compound	space group	case	functional	remark	result
Hf₅Ti₃C₈	Cm, No. 8	-	HSE06	-	density of states within about 0.4 eV of the Fermi level 0.105 states/eV per atom
Ba2Pd6BAs	R-3m	F substituting for B, 1 in 4	r2SCAN	-	substitution energy -2.04 eV
WCr₂	Fd3̄m, No. 227	nickel-for-chromium substitution, 1 in 16	r2SCAN	-	density of states within about 0.4 eV of the Fermi level 1.123 states/eV per atom
In₄HgTe₃	P2/c, No. 13	neutral indium vacancy (next to 1 Hg and 5 Te), 32-atom cell, from the pure elements	PBEsol	-	formation energy 0.62 eV
H₂MnOCl₂	Pnma, No. 62	-	HSE12	-	largest spin moment on one atom 4.613 μB
Bi₄Si₃O₁₂	I4̄3d, No. 220	copper-for-bismuth substitution, 1 in 8	r2SCAN	-	lattice constant a 10.26 Å; mean distance from the doped site to its 3 nearest neighbours 1.861 Å; change in volume per atom -1.584 %
BaCaCdAsBi	Cmc2₁, No. 36	-	PET-OMAD-S (machine-learned potential)	-	formation energy -0.87 eV/atom
Y₅InAl₂	Fmmm, No. 69	-	OFR2	-	density of states within about 0.4 eV of the Fermi level 1.037 states/eV per atom
SnSeTe(100)	C2/m, No. 12	11.6 Å film	PBEsol	-	computed band gap 0.00 eV
WMoVSe₆	-	atomically thin sheet	r2SCAN	-	ionization potential 5.53 eV
BiPO4	Cmcm	(100) surface, 3.5 Å film	PBEsol	-	ionization potential 7.27 eV
SrGe₂I₆	-	neutral germanium-on-iodine antisite (next to 1 Ge and 2 Sr) in a sheet, 27-atom cell	HSE06	-	computed gap between filled and empty levels 1.405 eV; net spin moment of the cell 3 μB; largest spin moment on one atom 0.873 μB
KInTe2	I4/mcm	(100) surface, 17.1 Å film	PBEsol+D3	doubtful: it includes the strain energy of another functional's geometry	surface energy 0.36 J/m2
PtBiSe	P2₁3, No. 198	-	PET-MAD-S 1.6 (machine-learned potential)	-	volume 23.0 Å³/atom
Ga₃N₂P	I4̄m2, No. 119	neutral gallium vacancy (next to 4 N), 30-atom cell, from the pure elements	PBEsol	-	formation energy 4.63 eV
In₂GaAl₅As₈	Pm, No. 6	zinc-for-aluminum substitution (site 5 of 5), 1 in 10	r2SCAN	-	lattice constant a 7.047 Å; lattice constant b 4.086 Å; lattice constant c 13.59 Å; mean distance from the doped site to its 4 nearest neighbours 2.445 Å; change in volume per atom -0.181 %